First-principles data

When GeSiO₃ (space group No. 148) is calculated with LC-ωPBE+SOC, the average volume per atom is 13 Å^3/atom.